First-principles data

orthorhombic Ca2SnO4(101) grown on orthorhombic Ag2GeO3(001) by r²SCAN+rVV10 with HSE06 band edges => valence offset (film less substrate) -0.99 eV, conduction offset (film less substrate) 2.25 eV
SnW on amorphous Al2O3 by DFT-r2SCAN (remark: a learned potential made the glass; this method failed a lab check: effective work function on HfO₂) => effective work function 4.350 eV